Task: estimate the rev-vdW-DF2 result for a 2D sheet of In₂TeSe [#156] (1 layer).
Answer: formation energy -0.31 eV per atom

Q: What does r2SCAN+D3(BJ) give for Hf3WO8 [P-4m2]?
A: The formation energy is -3.21 eV per atom.

Q: What does DFT (r2SCAN) give for Mg₃Al₃InSc₂O₁₂ [#8]?
A: The formation energy is -3.18 eV per atom.

Task: estimate the DFT (LDA) result for SnSi2GeO8 [P-1] (remark: doubtful: it includes the strain energy of another functional's geometry).
Answer: formation energy -2.48 eV per atom